DFT results

* natisite-type Li₂TiSiO₅: r²SCAN+rVV10, averaged at 300 K average effective mass of holes 1.60 m₀
* silver cadmium aluminum sulfide AgCd₂AlS₄ (I4̄2m): HSE06 calculated E_g 2.5 eV